Calculated properties

* C16H14N2O4S in P-1: r2SCAN+rVV10 electron effective mass along [1−10] 5.7 m0, electron m* at 19° relative to the a–b plane normal 45 m0
* Hg2Co2O2(SO4)2·H2O in Pbcm, #57: r2SCAN+U electron effective mass m_e* along the b direction 0.49 m0, electron mass parallel to the a-axis 0.50 m0, c-axis electron effective mass 0.98 m0